Q: What does a collision-limit estimate on ωB97M-V//PBE0-D3(BJ) give for the gas-phase reaction AlH3(C2H4) → AlH3 + C2H4 (remark: not checked against measurements)?
A: The log10 of an upper bound on the high-pressure rate constant in s⁻¹ (200 °C) is 11.3, the log10 of an upper bound on the high-pressure rate constant in s⁻¹ (300 °C) is 12.1 and the log10 of an upper bound on the high-pressure rate constant in s⁻¹ (400 °C) is 12.6.

Q: What does r2SCAN on HSE06 geometries give for interstitial N in monoclinic HfO2 (P21/c) (charge +2, spin 1/2, about C1 symmetry, nucleus: N with 2 O at 1.35 to 1.36 Å and 4 Hf at 2.40 to 2.93 Å, part of the defect and with the most spin) (remark: in a test radical the isotropic part was over 25% off the all-electron value)?
A: The isotropic ¹⁴N hyperfine coupling a is 62.4 MHz and the axial ¹⁴N hyperfine coupling b (A∥ = a + 2b) is 43.0 MHz.

Task: estimate the B3LYP-D4/C-PCM result for the first intermediate in the aqueous cleavage of the Ge-O bond of GeCl2(OH)-OGeH3 (a cluster model of GeO2) by acid hydrolysis with H3O⁺ (3 further explicit waters, etchant at 1 mol/L, associative path; at this point: adduct).
Answer: Ge-O distance (bond to the leaving group) 1.776 Å

Task: estimate the LAK on r2SCAN geometries result for a Ga atom (bonded to 4 O; 3.06 Å from the defect) at an O vacancy holding two H (charge +2; as one H on metal and a hydroxyl; the missing O was bonded to 2 In and 1 Ga; nearest metals Ga at 1.9 Å, In at 2.1 Å, In at 2.2 Å, Ga at 3.2 Å and Ga at 3.2 Å) in amorphous In-Ga-Zn oxide (In:Ga:Zn = 1:3:2) (remark: such values missed their lab check; a learned potential made the glass).
Answer: quadrupole coupling C_Q of ⁷¹Ga 23.3 MHz

Task: estimate the RPBE on rescaled rev-vdW-DF2 geometries result for W-substituted ZrSi2(021) (Si-terminated, one Si → W, site depth 5.6 Å) (axes c < a < b, W relaxes off the site) (remark: the same calculation in rev-vdW-DF2 missed its lab check on pure metals).
Answer: substitution energy (W taken from solid W, Si returned to solid Si) 2.42 eV

Q: What does ωB97M-V//ωB97X-D3(BJ) give for the gas-phase dissociation RhCp(CO)(PMe3)⁺ → Rh(CO)(PMe3)⁺ + Cp (remark: not checked against measurements)?
A: The dissociation energy at 0 K is 3.48 eV.

Q: What does r2SCAN+rVV10//rev-vdW-DF2 give for CH2OH(a) → CH2(a) + OH(a) on the nickel (111) surface (remark: the same calculation in rev-vdW-DF2 missed its lab check)?
A: The activation barrier from the adsorbed reactant is 0.69 eV.

Q: What does r2SCAN meta-GGA give for the P_{N}-F_{i} associate in wurtzite GaN (in its lowest form at each charge) (remark: not checked against measurements)?
A: The relaxation volume (charge +3, Fermi level at the valence band top) is 27.0 Å³, the relaxation volume (charge +3, Fermi level at the conduction band bottom) is 44.2 Å³, the slope of the formation energy with tensile biaxial strain in the (001) plane (charge +3, Fermi level at the valence band top) is -681 meV/%, the slope of the formation energy with tensile strain under uniaxial stress along [100] (charge +3, Fermi level at the valence band top, minimum over orientations) is -301 meV/% and the slope of the formation energy with tensile strain under uniaxial stress along [100] (charge +3, Fermi level at the valence band top, maximum over orientations) is -192 meV/%.